DFT results

compound & functional & remark & migration barrier of the Cl_W–V_W complex [eV] & migration barrier of the Cl interstitial or interstitialcy [eV] \\
\hline
bulk diffusion of Cl in W & RPBE & the same calculation in r2SCAN missed its lab check & 2.60 & 0.09 \\